Task: estimate the r²SCAN+rVV10 result for Cs<sub>2</sub>CdTe<sub>2</sub> [#72].
Answer: mean phonon frequency (Cs) 52 cm-1, mean phonon frequency (Cd) 96 cm-1 and mean phonon frequency (Te) 81 cm-1

Task: estimate the DFT (r2SCAN) result for Ca<sub>2</sub>MnN<sub>3</sub> [#15] (at 300 K).
Answer: frequency below which heat is carried (50%) 85 cm-1 and frequency below which heat is carried (90%) 310 cm-1

Q: What does DFT (r2SCAN) give for K<sub>3</sub>PtH<sub>5</sub> [#127]?
A: The rms displacement along one axis at 298 K (K) is 0.171 Å, the rms displacement along one axis at 298 K (Pt) is 0.130 Å and the rms displacement along one axis at 298 K (H) is 0.229 Å.

Q: What does HSE06 + SOC give for holes in CaZnF4 [I41/a] (remark: The holes are so heavy that they may hop rather than move in bands, which the calculation assumes)?
A: The Seebeck coefficient at 900 K (doping 1e+18 per cm³) is 892 μV/K, the Seebeck coefficient at 900 K (doping 1e+19 per cm³) is 694 μV/K, the Seebeck coefficient at 900 K (doping 1e+20 per cm³) is 495 μV/K and the Seebeck coefficient at 900 K (doping 1e+21 per cm³) is 297 μV/K.

Task: estimate the DFT (r2SCAN) result for MgB<sub>2</sub>C<sub>2</sub> [#58].
Answer: volume 9.2 Å³ per atom

Task: estimate the r²SCAN + SOC result for conduction-band electrons in ordered BaTe<sub>0.25</sub>Se<sub>0.75</sub> [#47].
Answer: Seebeck coefficient at 900 K (doping 1e+18 per cm³) -640 μV/K, Seebeck coefficient at 900 K (doping 1e+19 per cm³) -442 μV/K, Seebeck coefficient at 900 K (doping 1e+20 per cm³) -248 μV/K and Seebeck coefficient at 900 K (doping 1e+21 per cm³) -89 μV/K

Task: estimate the r²SCAN+rVV10 result for GaAlSbAs [#160] (at 600 K).
Answer: lattice thermal conductivity (a) 12 W/(m K), lattice thermal conductivity (b) 12 W/(m K) and lattice thermal conductivity (c) 12 W/(m K)

Task: estimate the r²SCAN + SOC result for ordered Ba<sub>0.5</sub>Sr<sub>1.5</sub>Ge [#26] (remark: The undoped crystal's own electrons and holes change the coefficient by 10 μV/K or more up to 10¹⁸ per cm³ at 600 K and up to 10¹⁹ at 900 K, and the second set's often at heavier doping and lower temperature too. Those values, of which some even have their sign reversed, hang on the gap, and on giving electrons and holes the same relaxation time. r2SCAN usually makes a gap too narrow. HSE06 gives these bands a gap of 0.54 eV).
Answer: undoped carriers of each sign (300 K) 5.4e+15 per cm³, undoped carriers of each sign (600 K) 6.7e+17 per cm³ and undoped carriers of each sign (900 K) 5.8e+18 per cm³

Q: What does DFT (r2SCAN) give for CaAu<sub>2</sub>F<sub>8</sub> [#97]?
A: The isochoric specific heat at 298 K is 0.392 J/(g K).

Task: estimate the DFT (r2SCAN) result for TlSb<sub>4</sub>F<sub>13</sub> [#82].
Answer: nearest neighbours (Sb–F) 1.95 Å and nearest neighbours (Tl–F) 2.78 Å

Task: estimate the DFT (r2SCAN) result for TeSO<sub>4</sub> [#9].
Answer: non-polar reference's energy above the crystal 448 meV/atom

Task: estimate the DFT (r2SCAN) result for hexagonal YPdAl.
Answer: resistivity at 300 K (a) 51 μΩ cm and resistivity at 300 K (c) 20 μΩ cm

Q: What does r²SCAN+rVV10 give for Rb<sub>2</sub>SiAs<sub>2</sub> [#72] (at 600 K)?
A: The median speed (heat carriers along the best direction) is 2.3 km/s and the median lifetime (heat carriers along the best direction) is 3.4 ps.

Q: What does HSE06 + SOC give for holes in CaSn5Te6 [C2/m]?
A: The highest power factor over relaxation time (with a coefficient of at least 100 microvolt per K, 300 K) is 12 ×10¹⁰ W/(m K² s).

Task: estimate the DFT (r2SCAN) result for Zn<sub>2</sub>SnSiN<sub>4</sub> [#31] (at 600 K).
Answer: median free path (heat carriers) 150 nm, median speed (heat carriers) 3.5 km/s and median lifetime (heat carriers) 33 ps

Q: What does r²SCAN + SOC give for SrAs [#189] (remark: The undoped crystal's own electrons and holes change the coefficient by 10 μV/K or more up to 10¹⁸ per cm³ at 300 K, up to 10¹⁹ at 600 K and up to 10²⁰ at 900 K, and the second set's often at heavier doping and lower temperature too. Those values, of which some even have their sign reversed, hang on the gap, and on giving electrons and holes the same relaxation time. r2SCAN usually makes a gap too narrow. HSE06 gives these bands a gap of 0.55 eV)?
A: The undoped Seebeck coefficient (300 K) is -270 μV/K, the undoped Seebeck coefficient (600 K) is -193 μV/K and the undoped Seebeck coefficient (900 K) is -172 μV/K.